Calculated properties

Within r2SCAN ΔSCF on r2SCAN+rVV10 geometries, an Al atom (in C4H10AlO; bonded to O and C, and to 2 Ir of the surface) of the adsorbed product of the step AlMe2(OiPr) → AlMe(OiPr)* + Me* on pristine Ir(111) (areal coverage of 0.98 per square nanometer) (remark: its lab check passed, but had no case like this; its calibration, in a metal, may not carry over; the product may have lower forms) is found to have an Al 2p3/2 binding energy (referenced to the Fermi level, calibrated to one measured line) of 72.44 eV.

An Al atom (in C3H8AlO2; bonded to 2 O, and to 2 O of the surface) of the adsorbed product of the step O-AlMe(OiPr)* + H2O → O-Al(OH)(OiPr)* + CH4 (earlier: AlMe2(OiPr) monomer binds at O-H and loses Me as CH4) on hydroxyl-terminated hexagonal La2O3(0001) with a surface OH density of 10.0 nm⁻² (areal coverage of 0.83 per square nanometer) was studied in r2SCAN ΔSCF on r2SCAN+rVV10 geometries (remark: its lab check passed, but had no case like this; one of several forms of this termination; the surface is metastable, as it has a lower form; its calibration, in a metal, may not carry over; the product may have lower forms; a little less sure, as it converged slowly), where its Al 2p3/2 binding energy (referenced to the vacuum level of the adsorbate-free surface, calibrated to one measured line) equals 77.22 eV.

Within HSE06 ΔSCF on r2SCAN+rVV10 geometries, a surface Al atom (bonded to 3 N, and to N of the adsorbate; 1.6 Å below the adsorbate-free surface's top heavy atom) beside intact adsorbed SiMe3(NMe2) on AlN(0001) with 3/4 ML of F (1 ML = one per top-layer Al atom) (areal coverage of 1.00 per square nanometer) (remark: its lab check passed, but had no case like this; the slab has an unscreened polarization field; the slab's own field lowers the top's lines by roughly 0.55 eV against the substrate's; its calibration, in a metal, may not carry over; a bond of the surface opens) is found to have an Al 2p3/2 binding energy (referenced to the vacuum level of the adsorbate-free surface, calibrated to one measured line) of 80.45 eV.

An Al atom (in C4H10AlO; bonded to O and C, and to 2 O of the surface) of the adsorbed product of the step AlMe2(OiPr) → AlMe(OiPr)* + Me* on pristine wurtzite ZnO(10-10) (areal coverage of 0.75 per square nanometer) was studied in r2SCAN ΔSCF on r2SCAN+rVV10 geometries (remark: its lab check passed, but had no case like this; its calibration, in a metal, may not carry over; the product may have lower forms), where its Al 2p3/2 binding energy (referenced to the vacuum level of the adsorbate-free surface, calibrated to one measured line) equals 78.92 eV.

A surface Al atom (bonded to 3 O, H and Cl; 1.9 Å below the adsorbate-free surface's top heavy atom) beside the adsorbed product of the step O-H* + SiH2(NEt2)2 → O-SiH2(NEt2)* + HNEt2 on chlorinated α-Al2O3(0001) (5.1 terminal Cl/nm², 5.1 bridging OH/nm²) (areal coverage of 0.73 per square nanometer) was studied in r2SCAN ΔSCF on r2SCAN+rVV10 geometries (remark: its lab check passed, but had no case like this; its calibration, in a metal, may not carry over; the product may have lower forms), where its Al 2p3/2 binding energy (referenced to the vacuum level of the adsorbate-free surface, calibrated to one measured line) equals 81.46 eV.

A surface Al atom (bonded to 8 Al, and to Co of the adsorbate; 0.1 Å below the adsorbate-free surface's top heavy atom; one of 2 alike) beside the adsorbed product of the step Co(C5H5)(CO)* → Co(C5H5)* + CO* (earlier: CoCp(CO)2 dissociates at its bond to CO) on bare Al(111) (coverage 0.91 per nm²) was studied in r2SCAN ΔSCF on r2SCAN+rVV10 geometries (remark: its lab check passed, but had no case like this; the product may have lower forms), where its Al 2p3/2 binding energy (referenced to the Fermi level, calibrated to one measured line) equals 72.28 eV, its XPS chemical shift of Al 2p3/2 from the substrate component equals -0.37 eV, its Al 2p3/2 core-level shift excluding final-state screening, relative to the same line of the substrate equals -0.44 eV and its relaxation contribution to the Al 2p3/2 chemical shift with respect to the substrate peak equals 0.07 eV.

Within HSE06 ΔSCF on r2SCAN+rVV10 geometries, an Al atom (in C4H10Al; bonded to 2 C, and to Ge of the surface) of reacted AlEt3 (split into C4H10Al (on Ge) and C2H5 (on Ge)) on bare Ge(100), with buckled dimers (p(2×2)) (coverage 0.78 per nm²) (remark: its lab check passed, but had no case like this; its calibration, in a metal, may not carry over; other products may be lower) is found to have an Al 2p3/2 binding energy (referenced to the vacuum level of the adsorbate-free surface, calibrated to one measured line) of 77.79 eV.

An Al atom (in C3H11AlN; bonded to 2 H and N, and to 3 Mo of the surface) of reacted AlH3(NMe3) (split into C3H11AlN (on Mo) and H (on Mo)) on pristine Mo(110) (areal coverage of 0.89 per square nanometer) was studied in PBEsol ΔSCF on r2SCAN+rVV10 geometries (remark: its lab check passed, but had no case like this; its calibration, in a metal, may not carry over; other products may be lower), where its Al 2p3/2 binding energy (referenced to the Fermi level, calibrated to one measured line) equals 72.94 eV.

An Al atom (bonded to O and 2 C, and to 2 Ni of the surface) of intact adsorbed AlMe2(OiPr) on bare, unpassivated NiSi(010) (space group No. 62, Pnma setting, b shortest) (areal coverage of 0.44 per square nanometer) was studied in RPBE ΔSCF on r2SCAN+rVV10 geometries (remark: its lab check passed, but had no case like this; the thin slab distorts; the surface is metastable, as it has a lower form; its calibration, in a metal, may not carry over; at best metastable, as a reacted form is lower), where its Al 2p3/2 binding energy (referenced to the Fermi level, calibrated to one measured line) equals 73.15 eV.

An Al atom (bonded to 3 C, and to F of the surface) of intact adsorbed AlMe3 on Si(100)-(2×1), with one F on each dimer atom (coverage 0.85 per nm²) was studied in r2SCAN ΔSCF on r2SCAN+rVV10 geometries (remark: its lab check passed, but had no case like this; its calibration, in a metal, may not carry over; at best metastable, as a reacted form is lower), where its Al 2p3/2 binding energy (referenced to the vacuum level of the adsorbate-free surface, calibrated to one measured line) equals 78.10 eV.